Simulation summary

silyl-transfer reaction IrH(CO)4 + SiH4 → Ir(SiH3)(CO)4 + H2 in the gas phase; PW6B95-D3(BJ)//ωB97X-D3(BJ) (remark: not checked against measurements); enthalpy of activation at 298 K (singlet pathway, from separated reactants): 227.6 kJ mol⁻¹
gas-phase reaction PH2(tBu) + H2O → PH(tBu)(OH) + H2; ωB97M(2)//PBE0-D3(BJ) (remark: not checked against measurements; the barrier from the reactants' complex may be much higher); one-step activation enthalpy at 298 K relative to the separated reactants: 261.6 kJ mol⁻¹
gas-phase reaction Al(CH3CH(CH2)CH3)2(Me-amd) → Al(CH3NC(CH2)NCH3)(CH3CH(CH2)CH3) + CH3CH(CH3)CH3, Me-amd: N,N'-dimethylacetamidinate; r2SCAN-D4//PBE0-D3(BJ) (remark: the same calculation in ωB97M-V missed its lab check on main-group barriers); enthalpy barrier at 298 K for one step: 230.5 kJ mol⁻¹
the gas-phase reaction EtCpH → cyclo[C(CHCH3)CHCHCHCH] + H2, EtCpH: 1-ethylcyclopentadiene; r2SCAN+rVV10//PBE0-D3(BJ) (remark: the same calculation in ωB97M-V missed its lab check on main-group barriers); enthalpy barrier at 298 K for one step: 363.6 kJ mol⁻¹
the gas-phase reaction Te(NEtMe)2 → TeH(NEtMe) + MeN=CHMe; PBE0-D3(BJ) (remark: not checked against measurements); one-step enthalpic barrier at 298 K: 179.4 kJ mol⁻¹; Δ‡S (one step, 298 K, 1 bar): 4 J/(mol K)
gas-phase oxidative addition of NH3 to Rh(acac) giving RhH(acac)(NH2), acac: acetylacetonate; PBE0-D3(BJ)//ωB97X-D3(BJ) (remark: the same calculation in ωB97M-V missed its lab check on activation energies; a ground state's spin is unsure); enthalpy of activation at 298 K (singlet pathway, from separated reactants): -12.2 kJ mol⁻¹
gas-phase reaction CoCp2 + HF → CoCpF + CpH; PBE0-D3(BJ) (remark: not checked against measurements; a ground state's spin is unsure; the products need a change of spin; the barrier from the reactants' complex may be much higher); one-step activation enthalpy at 298 K relative to the separated reactants: 78.4 kJ mol⁻¹; activation entropy ΔS‡ at 298 K and 1 bar, elementary step, referenced to the isolated reactants: -125 J/(mol K)
gas-phase reaction TaH5 + H2O → TaH4(OH) + H2; CCSD(T)//PBE0-D3(BJ) (remark: not checked against measurements; the reactants first form a complex; the barrier from the reactants' complex may be much higher); one-step activation enthalpy at 298 K relative to the separated reactants: -45.5 kJ mol⁻¹
insertion channel of the gas-phase SiCl2 + WF6 reaction leading to W(SiCl2F)F5; PW6B95-D3(BJ)//ωB97X-D3(BJ) (remark: the same calculation in ωB97M-V missed its lab check on activation energies); enthalpy of activation at 298 K (singlet pathway, from separated reactants): 40.0 kJ mol⁻¹
the gas-phase reaction AlMe2(NEtMe) → AlMe2(NHMe) + C2H4; r2SCAN-D4//ωB97M-V (remark: not checked against measurements); one-step enthalpic barrier at 298 K: 285.1 kJ mol⁻¹
gas-phase reaction TiI4 + HF → TiFI3 + HI; ωB97M(2)//PBE0-D3(BJ) (remark: not checked against measurements; the barrier from the reactants' complex may be much higher); one-step activation enthalpy at 298 K relative to the separated reactants: 50.3 kJ mol⁻¹
gas-phase insertion Si(CH3)3(N(CH3)2) + SiCl2 → CH3N(CH3)Si(CH3)2SiCl2CH3; PW6B95-D3(BJ)//ωB97X-D3(BJ) (remark: the same calculation in ωB97M-V missed its lab check on activation energies); enthalpy of activation at 298 K (singlet pathway, from separated reactants): 72.2 kJ mol⁻¹
gas-phase reaction SiMe3(OEt) + H2O → SiMe2(OH)(OEt) + CH4; CCSD(T)//PBE0-D3(BJ) (remark: not checked against measurements; the barrier from the reactants' complex may be much higher); one-step activation enthalpy at 298 K relative to the separated reactants: 187.0 kJ mol⁻¹
the gas-phase reaction SiCl3(CH2CH2CH3) + HOSiH2OSiH2OH → SiCl2(CH2CH2CH3)(OSiH2OSiH2OH) + HCl, path: proton relay through the neighboring OH; second reactant: a molecular model of a pair of neighbouring silanols; surface modeled: silica; ωB97M-V//ωB97X-D3(BJ) (remark: not checked against measurements; the direct proton transfer may be lower; part of the path wasn't followed, so the barrier may be higher); enthalpy of activation at 298 K (singlet pathway, from separated reactants): 57.1 kJ mol⁻¹
gas-phase reaction SiH2I2 → SiI2 + H2; rev-vdW-DF2//PBE0-D3(BJ) (remark: the same calculation in ωB97M-V missed its lab check on main-group barriers); enthalpy barrier at 298 K for one step: 230.7 kJ mol⁻¹
the gas-phase reaction Bi(NHMe)3 → BiH(NHMe)2 + HN=CH2; r2SCAN-D4//PBE0-D3(BJ) (remark: not checked against measurements); one-step enthalpic barrier at 298 K: 160.7 kJ mol⁻¹
gas-phase reaction Al(CH3)3 + Si(OCH3)(OSiH3)3 → Al(CH3O)(CH3)2 + Si(CH3)(OSiH3)3, second reactant: a molecular model of a methoxy group; surface modeled: silica; ωB97M-V//ωB97X-D3(BJ) (remark: not checked against measurements); enthalpy of activation at 298 K (singlet pathway, from separated reactants): 13.1 kJ mol⁻¹
gas-phase reaction SbH2(NHMe) → SbH3 + HN=CH2; ωB97M(2)//PBE0-D3(BJ) (remark: not checked against measurements); one-step enthalpic barrier at 298 K: 308.2 kJ mol⁻¹
gas-phase reaction GaCl2(OMe) → GaHCl2 + HCHO; CCSD(T)//PBE0-D3(BJ) (remark: not checked against measurements); one-step enthalpic barrier at 298 K: 163.5 kJ mol⁻¹
gas-phase reaction Ga(OEt) → Ga(OH) + C2H4; r2SCAN-D4//PBE0-D3(BJ) (remark: not checked against measurements); one-step enthalpic barrier at 298 K: 251.4 kJ mol⁻¹
gas-phase reaction ZrCp(NMe2)3 → ZrCpH(NMe2)2 + MeN=CH2; PBE0-D3(BJ) (remark: not checked against measurements); one-step enthalpic barrier at 298 K: 193.6 kJ mol⁻¹; Δ‡S (one step, 298 K, 1 bar): -16 J/(mol K)
ligand-exchange channel of the gas-phase TaF5 + SiH3N(CH3)2 reaction leading to Ta(N(CH3)2)F4 + SiH3F; PW6B95-D3(BJ)//ωB97X-D3(BJ) (remark: not checked against measurements); enthalpy of activation at 298 K (singlet pathway, from separated reactants): -29.6 kJ mol⁻¹
gas-phase reaction In(NMe2)3 → InH(NMe2)2 + MeN=CH2; CCSD(T)//PBE0-D3(BJ) (remark: not checked against measurements); one-step enthalpic barrier at 298 K: 160.6 kJ mol⁻¹
gas-phase reaction MoOF4 + Si(OH)(CH3)(OSiH3)2 → MoO(OSi(CH3)(OSiH3)2)F3 + HF, second reactant: a molecular model of a silanol beside a methyl; surface modeled: a low-k organosilicate; r2SCAN-D4//ωB97X-D3(BJ) (ωB97X-V for some structures) (remark: not checked against measurements); enthalpy of activation at 298 K (singlet pathway, from separated reactants): -5.6 kJ mol⁻¹
gas-phase reaction Cr(acac)3 + NH3 → Cr(NH2)(acac)2 + Hacac, acac: acetylacetonato; ωB97M-V//PBE0-D3(BJ) (remark: not checked against measurements; the saddle lies below the separated products; the barrier from the reactants' complex may be much higher); one-step activation enthalpy at 298 K relative to the separated reactants: 130.3 kJ mol⁻¹; ΔG^‡ at 298 K, 1 bar for one step, referenced to isolated reactants: 170 kJ mol⁻¹; ΔG^‡ at 500 K, 1 bar for one step, referenced to isolated reactants: 198 kJ mol⁻¹; ΔG^‡ at 700 K, 1 bar for one step, referenced to isolated reactants: 225 kJ mol⁻¹
the gas-phase abstraction WO2Cl2 + SiH3 → WO2Cl + SiH3Cl; ωB97M-V//ωB97X-D3(BJ) (remark: this method missed its lab check on activation energies; strong spin-orbit coupling is left out); enthalpy barrier at 298 K with respect to the free reactants on the doublet potential energy surface: -20.5 kJ mol⁻¹
gas-phase reaction CH3C(O)OH + Si(OCH3)(OSiH3)3 → CH3OH + Si(OSiH3)3(OC(O)(CH3)), second reactant: a molecular model of a methoxy group; surface modeled: silica; PW6B95-D3(BJ)//ωB97X-D3(BJ) (remark: not checked against measurements); enthalpy of activation at 298 K (singlet pathway, from separated reactants): 18.7 kJ mol⁻¹
the gas-phase reaction SnH3I → SnH2 + HI; CCSD(T)//PBE0-D3(BJ) (remark: not checked against measurements; the saddle lies below the separated products); one-step enthalpic barrier at 298 K: 173.6 kJ mol⁻¹
gas-phase reaction AlH2(CH3) → AlH + CH4; ωB97M(2)//PBE0-D3(BJ) (remark: the same calculation in ωB97M-V missed its lab check on main-group barriers); enthalpy barrier at 298 K for one step: 318.7 kJ mol⁻¹
the gas-phase abstraction Al(CH3)2Cl + CH3 → Al(CH2)(CH3)Cl + CH4; PBE0-D3(BJ)//ωB97X-D3(BJ) (remark: the same calculation in ωB97M-V missed its lab check on activation energies); enthalpy barrier at 298 K with respect to the free reactants on the doublet potential energy surface: 30.9 kJ mol⁻¹
gas-phase reaction Te(OEt)2 + H2O → Te(OH)(OEt) + EtOH; CCSD(T)//PBE0-D3(BJ) (remark: not checked against measurements; the barrier from the reactants' complex may be much higher); one-step activation enthalpy at 298 K relative to the separated reactants: 60.3 kJ mol⁻¹
gas-phase reaction CH3CH2OH + SiCl(OSiH3)3 → HCl + Si(OSiH3)3(OCH2CH3), second reactant: a molecular model of a chloride; surface modeled: silica; ωB97M-V//ωB97X-D3(BJ) (remark: not checked against measurements); enthalpy of activation at 298 K (singlet pathway, from separated reactants): 38.8 kJ mol⁻¹